Calculated properties

| Compound | Symmetry | Theory | Remark | net magnetic moment μ [μ_B/atom] |
|---|---|---|---|---|
| Ho8Ir7Si | Pm-3m | r²SCAN | 4f moments left out; the magnetic order is undecided | 0.00 |
| CuReO4 (copper(I) perrhenate) | Cmcm | HSE06 | - | 0.00 |
| BeSc2GeS6 | P21/c | r²SCAN | - | 0.00 |
| La2Be31Si2 | P-3 | r²SCAN | - | 0.00 |